Simulation summary

formula; symmetry; case; theory; remark; result
CdTe (cadmium telluride); -; Sb on the Cd site, net magnetization 1 μB (q = +2), 0 μB (q = +1); HSE06 hybrid DFT; such values missed their lab check; emission width at 0 K (electron capture at charge +2) 0.14 eV
4H-silicon carbide; #186; C–Mg complex (C_i–Mg_Si), Si(k) site, total magnetization 0 μ_B (q = 0) and 1 μ_B (q = -1); r2SCAN meta-GGA; such values missed their lab check; emission width at 0 K (hole capture at charge -1) 0.34 eV
HfZrO4; Pc; Si on Hf's site next to a vacancy of O, on the O site with 2 Hf + 1 Zr neighbours at a mean 2.11 Å, net spin 0 μB at charge 0 and 1 μB at charge -1, in a metastable form at charge -1; HSE06 hybrid DFT; "it has rearranged away from the named sites; the host also self-traps holes; such values missed their lab check"; emission width at 0 K (hole capture at charge -1) 0.50 eV
alpha-Al2O3; R-3c; Si on Al's site next to interstitial H, net spin 1 μB at charge -1 and 0 μB at charge -2, in a metastable form at charge -2; r2SCAN meta-GGA; such values missed their lab check; emission width at 0 K (hole capture at charge -2) 0.81 eV
monoclinic HfO2; P21/c; Si on Hf's site next to a vacancy of O, on the O site with 3 Hf neighbours at a mean 2.08 Å, net spin 0 μB at charge +2 and 1 μB at charge +1; DD-r2SCAN; "one charge is never the lowest (negative U); the host also self-traps holes; such values missed their lab check"; emission width at 0 K (hole capture at charge +1) 0.51 eV
C; Fd-3m; N on C's site next to a vacancy of C, net spin 0 μB at charge +1 and 1 μB at charge 0; HSE06 hybrid DFT; "may be a broken-symmetry spin state; such values missed their lab check"; "emission width at 0 K (electron capture at charge +1) 0.24 eV; emission width at 0 K (hole capture at charge 0) 0.23 eV"
diamond cubic Si; Fd-3m; Zn on Si's site next to interstitial Cu, net spin 1 μB at charge 0 and 0 μB at charge -1; r2SCAN meta-GGA; such values missed their lab check; "emission width at 0 K (electron capture at charge 0) 0.08 eV; emission width at 0 K (hole capture at charge -1) 0.05 eV"
monoclinic ZrO2; P21/c; As on Zr's site, net spin 1 μB at charge -2 and 0 μB at charge -3; HSE06 hybrid DFT; "one charge is never the lowest (negative U); the same atoms are lower as another defect; the host also self-traps holes; such values missed their lab check"; emission width at 0 K (hole capture at charge -3) 0.50 eV
AlN (aluminum nitride); -; W on the Al site, net magnetization 2 μB (q = +1), 3 μB (q = 0); HISS; "the spin is unsure; such values missed their lab check"; emission width at 0 K (hole capture at charge 0) 0.49 eV
zinc-blende SiGe; F-43m; Au on Si's site, an ordered alloy, net spin 0 μB at charge -1 and 1 μB at charge -2; HISS; "the spin is unsure; the same atoms are lower as another defect; such values missed their lab check"; emission width at 0 K (hole capture at charge -2) 0.10 eV
bixbyite indium sesquioxide; #206; Ir on the In site, In sublattice position coordinated by 6 O atoms, mean separation 2.18 Å, total spin magnetization 3 μB (charge state +3), 2 μB (charge state +2); HSE06 hybrid DFT; such values missed their lab check; emission width at 0 K (electron capture at charge +3) 0.40 eV
beta-silicon nitride; -; Tc on the Si site, spin-polarized, total moment 0 μB at charge state -3 and 1 μB at charge state -4, not the lowest-energy structure but a metastable one at charge state -4; r2SCAN meta-GGA; "one charge is never the lowest (negative U); an unsure charge correction; one charge would lose its carrier to a band; such values missed their lab check"; emission width at 0 K (hole capture at charge -4) 0.51 eV
GaN (gallium(III) nitride); -; vacancy–P complex (V_Ga–P_N), net magnetization 0 μB (q = -1), 1 μB (q = -2); r2SCAN meta-GGA; "the same atoms are lower as another defect; such values missed their lab check"; emission width at 0 K (hole capture at charge -2) 0.30 eV
monoclinic gallia; -; As on the Ga site, at the Ga site with 6 O neighbors (average distance 2.00 Å), spin moment 1 μB in the +1 charge state and 0 μB in the 0 charge state, with the +1 charge state in a metastable structure; HISS; "one charge is never the lowest (negative U); the host also self-traps holes; such values missed their lab check"; emission width at 0 K (hole capture at charge 0) 0.54 eV
tetragonal HfSiO4 (hafnium orthosilicate); #141; Mn on the Hf site, net magnetization 4 μB (q = -1), 5 μB (q = -2); r2SCAN meta-GGA; such values missed their lab check; "emission width at 0 K (electron capture at charge -1) 0.59 eV; emission width at 0 K (hole capture at charge -2) 0.50 eV"
rutile (titania); -; Pd on the Ti site, net magnetization 0 μB (q = 0), 1 μB (q = -1); HSE06 hybrid DFT; "depends on the cell's size; the host also self-traps holes; such values missed their lab check"; emission width at 0 K (hole capture at charge -1) 0.55 eV